DFT results

With PBEsol, we obtain for wurtzite-structure AlN with 6.25% cation-site occupancy by hafnium and 2.08% charge-compensating metal-site vacancies ((0001) film at +2% biaxial strain, one quasi-random Al44Hf3N48 cell) (remark: the same calculation in r2SCAN+rVV10 missed its lab check) a square of the thickness-mode electromechanical coupling factor kt of 19.0 %. Calculations on the reaction Si-O + NH3 → Si-NH2 + H-O of one molecule with one Si-O bond in amorphous SiO2 of ordinary density, built by bond switching (at one 1.63 Å bond picked for a low transition state, with the attacked Si bonded to 4 O, and the leaving O to 2 Si at an angle of 133° to the bond) with rev-vdW-DF2 on r²SCAN+rVV10 geometries (remark: not checked against measurements; the glass is a bond-switching model; other bonds change too) yield a ΔE(free molecule + empty glass → pre-reaction complex) of -0.55 eV.